compound, method, dipole moment [D], energy of the highest-lying occupied molecular orbital [eV], calculated HOMO-LUMO energy gap [eV], ZPE [kJ mol⁻¹], S⦵(298 K) [J/(mol K)], strongest IR band position (harmonic) [cm^-1]
gaseous In(OiPr), PBE0-D3(BJ), 1.33, -6.61, 5.27, 253.7, 360, 1198
gaseous BMe2(OtBu), PBE0-D3(BJ), 1.43, -7.77, 7.54, 536.5, 422, 1382